At the r²SCAN+rVV10 level, Rb5NdO4 (space group Pmmn, no. 59) shows an energy separation between the two highest valence bands of 0.03 eV.
At the r2SCAN meta-GGA level, RuAs4 (space group P2_1/c, no. 14) shows an energy separation between the two highest valence bands of 0.09 eV.